DFT results

ZnInGaO4 (R3m), Na on In's site, ordered model, charge -2, no free-carrier scattering, 1e20 defects/cm³; HSE06 (partly with r²SCAN force constants) + T-matrix and Boltzmann transport (remark: the same calculation in r2SCAN missed its lab check on dopants that give free carriers; the defect's scattering is probably a little low; the change in the bonds probably reaches beyond the atoms calculated; the real, disordered material conducts heat much less well); average phonon-defect scattering rate at 2 THz due to force-constant changes only 61 ns⁻¹
bixbyite In2O3 (Ia-3), point defect N_{i}, N↑ − N↓ equivalent to 2 μB at q = +1 and 1 μB at q = 0; r2SCAN (remark: the host also self-traps holes; such energies were too low in their lab check); photon energy of vertical emission on hole capture at charge 0, if radiative 0.57 eV
MoCl5 adsorbed on fluorinated bixbyite Y2O3(111) with 3.1 bridging F per nm², adsorbed without dissociation, 0.52/nm²; ωB97M-V//r²SCAN+rVV10 (remark: not checked against measurements); adsorption energy E_ads (negative = exothermic) -3.48 eV
intermediate in the aqueous cleavage of the Si-O bond of SiF-O at a corner of the cube Si8O12, whose other corners bear H (a cluster model of SiO2) by OH⁻, 3 further explicit waters, etchant at 1 mol/L, associative path; at this point: adduct; ωB97M-V/SMD//B3LYP-D4; Si-O Wiberg bond order (bond to the leaving group) 0.54; central Si atomic charge (IAO) 1.91 e; IAO partial charge of the leaving oxygen atom -1.02 e
HfZrO4 (Pc), (Si_{Hf}–Vac_{O}) defect complex, O position, neighbour shell 2 Hf + 1 Zr averaging 2.11 Å, spin moment 1 μB at q = -1, 0 μB at q = -2; HSE06 (remark: it has rearranged away from the named sites; the host also self-traps holes; such energies were too low in their lab check); photon energy of vertical emission on hole capture at charge -2, if radiative 3.79 eV
wurtzite GaN, (Cd_{Ga}–S_{N}) defect complex, defect charge 0, Cs point symmetry; RPBE at r²SCAN's lattice; average S–Ga bond length over 3 bonds to the defect S 2.222 Å
β-Si3N4(0001) slab capped with 6.0 NH2/nm² and 6.0 NH/nm², etch step (*N)2SiF2 + HF(g) + MeOH(g) → (*N)SiF3 + *NH + CH3OH(g) (HF breaking the Si-N back bond, with MeOH as the proton's relay; once the site has reacted with 1 HF; the site also has a dative bond to *NH2), simulation box with 1.50 nm² in-plane area; transition-state theory on RPBE//r²SCAN+rVV10 (remark: r2SCAN+rVV10 missed its lab check on barriers; a higher saddle may lie on the way; a lower path may exist); base-10 logarithm of the first-order rate constant in s⁻¹ for reaction of the adsorbed reactant at 25 °C -16.9; base-10 logarithm of the first-order rate constant in s⁻¹ for reaction of the adsorbed reactant at 250 °C -4.0; base-10 logarithm of the first-order rate constant in s⁻¹ for reaction of the adsorbed reactant at 600 °C 2.9
amorphous In-Ga-Zn-O (In:Ga:Zn = 1:3:6), O atom (bonded to 1 In and 2 Zn; 2.98 Å from the defect) at interstitial H (charge -1; as H on metal; nearest metals Zn at 1.7 Å, Zn at 1.7 Å, Zn at 3.1 Å, Zn at 3.1 Å and Zn at 3.3 Å); r2SCAN (remark: not checked against measurements; a learned potential made the glass; usually not the lowest form at this charge; without the cell's charged background, about 0.2 eV higher per unit of positive charge; with the core hole its sign may differ); initial-state O 1s core-level binding energy shift relative to the O average in the defect-free film -0.55 eV; O 1s binding energy shift without final-state effects, relative to the same atom in the absence of the defect 0.11 eV
InAl3As4 (P-43m), point defect Zn_{Al}, atomically ordered alloy; r2SCAN; unpaired-spin count for q = 0 1; unpaired-spin count for q = -1 0.0; m_loc(Zn), q = 0, PAW-sphere projection 0.03 μ_B
amorphous In-Zn-O with In:Zn = 2:1, In atom (bonded to 6 O; 3.93 Å from the defect) at an O vacancy holding two H (charge 0; as two H on metals; the missing O was bonded to 2 In and 2 Zn; nearest metals Zn at 2.1 Å, In at 2.3 Å, In at 2.5 Å, In at 3.0 Å and Zn at 3.3 Å); LAK on r²SCAN geometries (remark: such values missed their lab check, which had only other elements; a learned potential made the glass; includes a lasting rearrangement of the glass); ¹¹⁵In NQCC (C_Q) 134 MHz
amorphous In-Ga-Zn oxide (In:Ga:Zn = 2:1:3), O atom (bonded to 2 In and 2 Zn at 1.90 to 2.21 Å), defect-free, quenched sample 6; r2SCAN (remark: such values missed their lab check; a learned potential made the glass); oxygen-17 quadrupolar coupling C_Q 3.32 MHz; asymmetry parameter of the nuclear quadrupole interaction 0.43
wurtzite AlN (P63mc), (Si_{Al}–Vac_{N}) defect complex, N↑ − N↓ equivalent to 0 μB at q = -2 and 1 μB at q = -3; HISS (remark: one charge is never the lowest (negative U); such values missed their lab check); vertical photoionization energy for electron emission from charge state -3 2.23 eV; photon energy of vertical emission on hole capture at charge -3, if radiative 4.39 eV
pre-reaction complex of the gas-phase protolysis Ru(OH)F4 + H2O → Ru(OH)2F3 + HF, spin multiplicity 4; ωB97X-D3(BJ); r(H–F) for the bond made in the reaction 2.56 Å; Mayer bond order of the H–F bond formed in the reaction 0.00
reaction Mo(C6H6)* → Mo(cyclo[CCHCHCHCHCH])* + H* on Mo(321); r²SCAN+rVV10//rev-vdW-DF2 (remark: the same calculation in rev-vdW-DF2 missed its lab check; an adsorbate's ring lies on the surface, and has nearly left its metal; the barrier may be too low, as DFT didn't follow the whole path); transition-state energy relative to the adsorbed reactant 0.82 eV
Ge vacancy near the SiO2/Si0.75Ge0.25(001) interface (Si0.75Ge0.25 strained to Si), 4.7 angstroms inside the Si0.75Ge0.25 from interface 2, at a site with 1 Ge and 3 Si bonds; HSE06 (remark: one site in one model; shallow levels aren't counted; a nearby site is lower; a lower state of another sort isn't counted; the defect moves or rebonds away from this site); energetically favoured charge state with E_F at the top of the Si0.75Ge0.25 valence band 0.00 e; equilibrium charge state with E_F at the conduction band edge of Si0.75Ge0.25 -2 e
diamond(111) face saturated with one H per topmost C atom, Cl atom (in Cl3Hf; bonded to Hf; one of 3 alike) of the adsorbed product of the step C-H* + HfCl4 → C-HfCl3* + HCl, adsorbed at a surface density of 1.14 × 10¹⁴ per cm²; r²SCAN+rVV10 (remark: the product may have lower forms); interatomic distance between bonded Cl and Hf atoms 2.32 Å; height above the topmost non-hydrogen atom of the adsorbate-free surface 3.4 Å
clean Si(001)-(2×1) with the top three layers replaced by Ge, reaction SiH4(g) → SiH3* + H* (dissociative adsorption) at the two atoms of one dimer (bare Ge and bare Ge), slab model with a 2.36 nm² lateral cell; transition-state theory on rev-vdW-DF2//r²SCAN+rVV10 (remark: r2SCAN+rVV10 missed its lab check on barriers); common logarithm of the barrier-crossing frequency per free site, in s⁻¹, from the gas at 1 Torr and 400 °C -0.6; common logarithm of the barrier-crossing frequency per free site, in s⁻¹, from the gas at 1 Torr and 600 °C 0.4; common logarithm of the barrier-crossing frequency per free site, in s⁻¹, from the gas at 1 Torr and 800 °C 1.1; common logarithm of the barrier-crossing frequency per free site, in s⁻¹, from the gas at 1 Torr and 1000 °C 1.6; log₁₀ of the first-order rate constant for reaction from the adsorbed state, in s⁻¹, at 400 °C 6.1; log₁₀ of the first-order rate constant for reaction from the adsorbed state, in s⁻¹, at 600 °C 7.5
hydroxylated (-111)-oriented monoclinic HfO2 surface with 2.3 × 10¹⁴ terminal and 2.3 × 10¹⁴ bridging OH per cm², band of the Al-O stretch of OH bonded to Al and Hf (mixed with the bend of OH bonded to Al and Hf; one mode per cell) at the reacting site after the step O-H* + AlMe3 → O-AlMe2* + CH4, computational cell 1.3 nm² in area; rev-vdW-DF2 (remark: the product may have lower forms); mean bond length ⟨r⟩ of the stretching bonds 1.865 Å
β-Ga2O3 (C2/m), Li on Ga's site next to N on O's site, charge +2, spin 1/2, on the Ga site with 4 O at a mean 1.84 Å and the O site with 3 Ga at a mean 1.87 Å, about C1 symmetry, nucleus: Ga with 3 O at 1.80 to 1.86 Å and 1 N at 2.06 Å, 2.06 Å from the atom with the most spin; PBEsol on HSE06 geometries; C_Q(⁶⁹Ga) 61.7 MHz; Voronoi spin population of the atom 0.011 electrons
amorphous In-Ga-O with In:Ga = 1:1, Ga atom (bonded to 4 O; 3.70 Å from the defect) at an O vacancy holding one H (charge +1; as H on metal; the missing O was bonded to 3 Ga; nearest metals Ga at 1.7 Å, Ga at 2.0 Å, Ga at 2.3 Å, Ga at 3.3 Å and In at 3.5 Å); r2SCAN (remark: not checked against measurements; a learned potential made the glass; without the cell's charged background, about 0.2 eV higher per unit of positive charge; with the core hole its sign may differ); initial-state Ga 1s core-level binding energy shift relative to the Ga average in the defect-free film 0.37 eV; Ga 1s binding energy shift without final-state effects, relative to the same atom in the absence of the defect 0.23 eV
MoP (P-6m2), free-standing 1.66 nm diameter [10-10] nanowire, 84 atoms per repeat, as Mo42P42, 300 K, current along the wire; PBEsol on rescaled r²SCAN geometries (remark: not checked against measurements; functionals differ widely on its moments); ballistic conductance at -0.2 eV relative to the Fermi level 6.98 G₀; ballistic conductance at -0.1 eV relative to the Fermi level 6.36 G₀; ballistic conductance at +0.1 eV relative to the Fermi level 5.47 G₀; ballistic conductance at +0.2 eV relative to the Fermi level 4.79 G₀
chlorinated α-Al2O3(0001) with 5.1 terminal Cl/nm² and 5.1 bridging OH/nm², reaction O-H* + Hf(NEtMe)4 → O-Hf(NEtMe)3* + HNEtMe (first ligand exchange), slab model with a 1.37 nm² lateral cell; r²SCAN+rVV10 (remark: this method missed its lab check on barriers; other bonds change too; the path ends above the lowest product, and the step's own rise may be far lower); overall energy barrier including desorption (largest rise from any state to a later one) 2.60 eV
reaction Ru(dmbd)(CO)3* → Ru(dmbd)(CO)2* + CO* on Ru(0001) precovered with 3.8 NH per nm², 1.59 nm² cell, dmbd: 2,3-dimethylbutadiene; rev-vdW-DF2 (remark: this method missed its lab check on clean surfaces' barriers; a ligand is bound by another atom than usual); transition-state energy relative to the adsorbed reactant 0.27 eV
reaction of Ge(OGeH3)(OH)2–OGeH3 (model compound for GeO2) with HF and the H3O⁺ ion that cleaves the Ge–O linkage in water, 3 additional explicit water molecules, 1 M preassociated etchant, associative pathway; r²SCAN-D4/SMD//B3LYP-D4 (remark: this method missed its lab check); relative Gibbs energy of the pre-reactive complex (25 °C, separated reactants as zero) 13.2 kJ/mol; ΔG at 25 °C from the separated reactants to the first transition state (Ge–F bond formation with hydrogen transfer) 28.1 kJ/mol; ΔG(INT1, adduct) at 25 °C relative to separated reactants 0.7 kJ/mol; relative Gibbs energy of the adduct INT2 (25 °C, separated reactants as zero) -1.0 kJ/mol; G_rel(TS2) at 25 °C (Ge–O bond rupture, isolated reactants = 0) 14.4 kJ/mol; free energy of the product complex with respect to the isolated reactants at 25 °C 7.7 kJ/mol
gas-phase dissociative ionization e⁻ + MnCp(CO)(CNMe) → MnCp(CO) + CNMe⁺ + 2 e⁻, CNMe: methyl isocyanide; B2GP-PLYP-D3(BJ)//ωB97X-D3(BJ) (remark: not checked against measurements; a ground state's spin is unsure; spin-contaminated); thermochemical onset at 0 K 12.56 eV
tetragonal SrTiO3 (I4/mcm), point defect W_{Ti}, N↑ − N↓ equivalent to 0 μB at q = +2 and 1 μB at q = +1; r2SCAN (remark: one charge would lose its carrier to a band; depends on the cell's size; may include a distortion of the host itself; such barriers missed their lab check, and real ones can be far lower); classical electron capture barrier at charge +2 from the configuration coordinate diagram 0.15 eV; non-radiative electron-capture barrier by Marcus theory, starting from charge state +2 0.15 eV
Sn interstitial in a-SiOCN with 11% H, charge state +2, E_F at midgap, averaged over the lowest-energy site of each cell; DD-PBE0 on r²SCAN geometries (remark: not checked against measurements; the glass is a bond-switching model); incorporation energy relative to an isolated Sn atom -0.06 eV
SiCl3CH3(a) → CH3(a) + SiCl3(a), CoSi2(110), Co/Si termination; rev-vdW-DF2 (remark: not checked against measurements); Δ_rE for separately adsorbed species -0.44 eV
Rh (Fm-3m), randomly distributed Hf_Rh substitutional defects, c = 12.0/100 per lattice site, no phonons, direction-averaged; r²SCAN + Kubo-Greenwood on PBEsol geometries; ρ_0 39.3 micro-ohm cm; specific residual resistivity of the defects ρ_0/c 3.3 μΩ cm per % of sites
amorphous In-Ga-Zn oxide (In:Ga:Zn = 1:2:1), O atom (bonded to 2 Ga and 2 Zn; 3.68 Å from the defect) at an O vacancy (charge 0; the missing O was bonded to 2 Ga and 2 Zn; nearest metals Ga at 1.3 Å, Zn at 1.8 Å, Zn at 2.0 Å, Ga at 2.4 Å and Ga at 3.2 Å); HSE06 on r²SCAN geometries (remark: such values missed their lab check; a learned potential made the glass; includes a lasting rearrangement of the glass); oxygen-17 quadrupolar coupling C_Q 3.33 MHz
GaAs (F-43m), Sn on Ga's site at the As core of the 30° Shockley partial, Burgers vector 1/6⟨112⟩, line along ⟨110⟩, glide plane (111), core structure: glide set, with its core atoms paired along the line, one defect per 16.0 Å of line; r2SCAN; nearest-neighbour distance of Sn in the bulk, charge state +1 2.60 Å; net charge on the tin atom from Löwdin population analysis, for the bulk defect with total charge +1 0.50 e
single nickel adatom at the B-type step edge, with its triangular microfacet, on palladium (111); transition-state theory on PBEsol (remark: the same calculation in r2SCAN+rVV10 missed its lab check on barriers); step-edge diffusion hop rate per path along the lower side of the step at 25 °C 520000 s⁻¹; step-edge diffusion hop rate per path along the lower side of the step at 100 °C 1.1e+07 s⁻¹; step-edge diffusion hop rate per path along the lower side of the step at 250 °C 3.8e+08 s⁻¹; step-edge diffusion hop rate per path along the lower side of the step at 400 °C 2.7e+09 s⁻¹